{"compound": "amorphous SiO2 with 4.1×10¹⁴ OH/cm²", "system": "bis(acetylacetonato)dicarbonylruthenium adsorbed, 1.45 nm² cell, gas at 10 Pa", "method": "transition-state theory on r2SCAN+rVV10", "remark": "not checked against measurements; one patch of a glass that a learned potential made; the slab has a lower form", "log10 θ_mol,eq (fractional, non-reactive) at 250 °C": -4.5}